At the PBE+D3(BJ) level, an ultrathin sheet of In4Ga2Se5S (space group Cm) (2 layers) (remark: doubtful) shows an ionization energy of 5.7 eV.
At the TPSS level, YRe2SiC (space group Cmcm) shows a calculated electronic band gap of 0.0 eV.